In1 Ru3 Zr2 in P4/mmm, No. 123, cell parameters taken from Ta2Ru3In
functional: hybrid DFT (HSE06)
calculated band gap: 0.00 eV

ordered Mg0.75Cd0.25O in Cmmm, No. 65, at a pressure of 10 GPa
functional: hybrid DFT (HSE06)
calculated band gap: 4.16 eV

rutile-type ZrO2 in P42/mnm, at 4 GPa
functional: SCAN
calculated band gap: 4.15 eV
lab value: ZrO2 (phase not stated) at ambient pressure: band gap 5.8 eV (indirect)

MgHg4SSeTe3 in Cm
functional: hybrid DFT (HSE06)
calculated band gap: 0.22 eV

Cd1 Rb1 Sb1 in P63/mmc, No. 194
functional: hybrid DFT (HSE06)
calculated band gap: 0.65 eV

Cs2TlInTe2 in Pm, 1 + 1 superlattice
functional: hybrid DFT (HSE06)
calculated band gap: 1.75 eV

Ba1 La1 Si2 in Cmcm, No. 63
functional: DFT (LDA)
calculated band gap: 0.00 eV

ordered Ge0.125Si0.875 in P-43m, No. 215
functional: WC
calculated band gap: 0.30 eV

Al3 O10 Si2 Y1 in Pnn2, No. 34
functional: DFT (PBEsol)
calculated band gap: 4.58 eV

In4 Sb1 Sn1 in P4/mmm, No. 123
functional: HISS+SOC
calculated band gap: 0.00 eV

Li1 Lu1 Pt1 Sn1 in F-43m, No. 216
functional: SG4
calculated band gap: 0.77 eV

Al2 As1 In1 P2 in Imm2, No. 44
functional: hybrid DFT (HSE06)
calculated band gap: 1.89 eV